First-principles data

According to HSE06 hybrid DFT, Zn2BeTe3 in P3m1, no. 156 (at 0.5 GPa) has a theoretical min. direct gap of 2.727 eV. According to DFT (PBEsol), ordered ZnS0.75Te0.25 in R3m, no. 160 (-1.5% uniaxial strain along [0001]) has an E_strained − E_unstrained of 1.638 meV per atom and an applied uniaxial stress (σ > 0 for tension) of -1.639 GPa. At the HSE06 hybrid DFT level, EuSc2O4I in P4/mmm shows an E_form of -3.03 eV/atom. According to PET-OMAD-S (machine-learned potential), Al7P3Bi2Sb2 in R3m, no. 160 has a G_H of 26.79 GPa, a Young's modulus (Voigt–Reuss–Hill average) of 69.60 GPa, a second-order elastic constant C11 of 94.19 GPa, a second-order elastic constant C12 of 39.22 GPa, a second-order elastic constant C13 of 35.14 GPa and a second-order elastic constant C33 of 113.3 GPa. According to HSEsol, AlAu2 in I4/mcm, no. 140 (remark: doubtful) has a mean density of states in a window of roughly ±0.2 eV centred on E_F of 0.175 states/eV per atom. At the rev-vdW-DF2 level, α-platinum dioxide in P6_3mc, no. 186 (-2% biaxial strain in the (0001) plane) shows a lowest Γ-point phonon frequency excluding acoustic modes (imaginary reported as negative) of 28.78 cm^-1, a directionally averaged lattice thermal conductivity κ_L at room temperature of 272.5 W m-1 K-1, a lattice thermal conductivity perpendicular to the c axis at room temperature of 407.3 W m-1 K-1 and an isotopically pure lattice thermal conductivity κ_pure at room temperature, averaged over x, y and z of 290.5 W m-1 K-1. At the DFT (PBEsol) level, In3Ga4P7 in R3m shows a S-wave velocity of the polycrystalline material of 3.043 km/s and a θ_D from elastic constants of 357.9 K. At the HSE06 hybrid DFT level, Mg4ZnSe5 in R3m shows a CBM effective mass of 0.19 m_0. At the r2SCAN meta-GGA level, K2HSI in P2_1/m, no. 11 shows an a of 6.899 Å, a unit-cell edge length b of 4.952 Å, a c-axis lattice parameter of 9.344 Å, a density of 2.499 g/cm³, a mean nearest-neighbour distance of 2.419 Å and a conventional-cell β of 97.47 °. At the HSE06 hybrid DFT level, ZrZnAg in P4/nmm shows a theoretical band-gap energy of 0.00 eV. According to TM, MnO in R3m has a net magnetization of 0.00 μB per atom. According to HSE06 hybrid DFT, Ni2CuIn in P4/mmm (remark: doubtful: it includes the strain energy of another functional's geometry) has a ΔE relative to I4/mmm of 22.00 meV per atom.